{"compound": "NiRhBO5", "space_group": "P-1", "method": "r²SCAN+U", "DOS(EF) [per eV per atom]": 0.25}
{"compound": "ScSi3", "space_group": "Cmcm", "method": "r²SCAN", "DOS(EF) [per eV per atom]": 0.30}
{"compound": "Ag2Mn2TaS6", "space_group": "C2/m", "method": "r²SCAN", "DOS(EF) [per eV per atom]": 0.24}
{"compound": "Sc2RuZn3", "space_group": "P63/mmc", "method": "r²SCAN", "DOS(EF) [per eV per atom]": 0.69}
{"compound": "RhPt2Zn", "space_group": "P4/mmm", "method": "r²SCAN", "DOS(EF) [per eV per atom]": 0.71}
{"compound": "LiNi2Si", "space_group": "Fm-3m", "method": "r²SCAN", "DOS(EF) [per eV per atom]": 0.54}
{"compound": "Mg5Pt4Cu", "space_group": "P4/mmm", "method": "r²SCAN", "DOS(EF) [per eV per atom]": 0.23}
{"compound": "Pd4Cu5As", "space_group": "C2/m", "method": "r²SCAN", "DOS(EF) [per eV per atom]": 0.33}
{"compound": "Mg7Ga3", "space_group": "C2/m", "method": "r²SCAN", "DOS(EF) [per eV per atom]": 0.35}
{"compound": "Co4Ni", "space_group": "Immm", "method": "r²SCAN", "DOS(EF) [per eV per atom]": 0.86}
{"compound": "TaRhPtCu", "space_group": "I-4m2", "method": "r²SCAN", "DOS(EF) [per eV per atom]": 0.37}
{"compound": "Y8P3OSe4", "space_group": "R-3m", "method": "r²SCAN", "DOS(EF) [per eV per atom]": 0.31}
{"compound": "Ba4Al3Si", "space_group": "Pmm2", "method": "r²SCAN", "DOS(EF) [per eV per atom]": 0.33}
{"compound": "Ca4Rh2Zn3", "space_group": "C2/m", "method": "r²SCAN", "DOS(EF) [per eV per atom]": 0.50}
{"compound": "Heusler LiAg2Sn", "method": "r²SCAN", "DOS(EF) [per eV per atom]": 0.23}
{"compound": "NiPdCuSb", "space_group": "F-43m", "method": "r²SCAN", "DOS(EF) [per eV per atom]": 0.45}
{"compound": "Gd3Ni8Al", "space_group": "P63/mmc", "method": "r²SCAN", "DOS(EF) [per eV per atom]": 0.77}
{"compound": "ScZrFe4", "space_group": "F-43m", "method": "r²SCAN", "DOS(EF) [per eV per atom]": 0.34}
{"compound": "RuBe2", "space_group": "P63/mmc", "method": "r²SCAN", "DOS(EF) [per eV per atom]": 0.61}
{"compound": "Sr4Zn6F19", "space_group": "I23", "method": "r²SCAN", "DOS(EF) [per eV per atom]": 0.070}
{"compound": "RbCd4As2P", "space_group": "R-3m", "method": "r²SCAN+rVV10", "DOS(EF) [per eV per atom]": 0.025}
{"compound": "Y5HfN6", "space_group": "C2/m", "method": "r²SCAN", "DOS(EF) [per eV per atom]": 0.12}
{"compound": "Cu7Ag2", "space_group": "I4/mmm", "method": "r²SCAN", "DOS(EF) [per eV per atom]": 0.28}
{"compound": "Ca5Ni3", "space_group": "I4/mcm", "method": "r²SCAN", "DOS(EF) [per eV per atom]": 0.61}